Calculated properties

Compound & Space group & Case & Theory & Remark & Result \\
\hline
KYF$_4$ & R-3m, no. 166 & +4.5% shear strain between [0001] and [1-100] & SevenNet-0 (machine-learned potential) & - & energy relative to the unstrained cell 2.518 meV/atom; shear stress 1.062 GPa \\
ordered Hf$_{0.5}$Zr$_{0.5}$O$_2$ & P-4m2, no. 115 & +0.8% uniaxial strain along [001] & SevenNet-l3i5 (machine-learned potential) & - & energy relative to the unstrained cell 0.520 meV/atom; uniaxial stress, positive in tension 1.795 GPa \\
CuAu-ordered Ga2SbAs & P-4m2 & +0.8% biaxial strain in the (110) plane & GGA-PBE & - & energy relative to the unstrained cell 0.831 meV/atom; mean in-plane stress, positive in tension 0.678 GPa \\
MnCoPt$_2$ & Pmmm, no. 47 & -3.6% uniaxial strain along [100], other dimensions held & GGA-PBEsol & doubtful & energy relative to the unstrained cell 25.93 meV/atom \\